Computed values

| crystal | space group | system | functional | result |
|---|---|---|---|---|
| Nb$_{3}$P$_{4}$ | Immm | - | PBEsol | DOS within ~0.2 eV of E$_{F}$ 0.433 states/eV per atom |
| Co$_{4}$IrNi$_{2}$ | R3m | (0001) biaxial strain, ε$_{∥}$ = -3%, ε$_{⊥}$ = 0 | PBEsol | DOS within ~0.2 eV of E$_{F}$ 1.173 states/eV per atom; electron spin polarization in an energy window around E$_{F}$ -38.15 %; maximum local spin moment 1.617 Bohr magnetons; energy relative to the unstrained structure 44.70 meV atom⁻¹; mean in-plane normal stress in the tension-positive convention -22.98 GPa |
| Al$_{4}$AsGaN$_{4}$ | I$\bar{4}$m2 | +3% strain along [001], no Poisson relaxation | r²SCAN | DOS within ~0.2 eV of E$_{F}$ 0.107 states/eV per atom; energy relative to the unstrained structure 7.698 meV atom⁻¹; axial stress under uniaxial loading (tensile positive) 6.593 GPa |
| MoMnCoZn | F-43m | - | rVV10 | DOS within ~0.2 eV of E$_{F}$ 0.398 states/eV per atom; avg. Fermi velocity v$_{F}$ 1.984 10⁵ m/s |